{"compound": "SiH2Cl2 adsorbed at the bare (100) face of cubic TaN, distorted", "system": "associative (non-dissociative) adsorption at 0.65 nm⁻²", "method": "rev-vdW-DF2", "remark": "the thin slab distorts; the surface is metastable, as it has a lower form; at best metastable, as a reacted form is lower in r2SCAN+rVV10", "shortest Cl(adsorbate)-Ta(surface) bond length [Å]": 2.56}